Computed values

1. Mo<sub>2</sub>Fe in P-3m1, ordered, space group P-3m1, 67% unlike pairs: EAM (force field) E<sub>rel</sub> (reference: P-3m1 ordering, 50% unlike pairs) -39.77 meV/atom